The (100) surface of Cu5GaAl2 (space group I4/mmm) (6.3 Å film) was studied in r2SCAN meta-GGA (remark: doubtful), where its near-Fermi-level density of states (DOS, window half-width ≈ 0.2 eV) equals 0.333 states/eV per atom.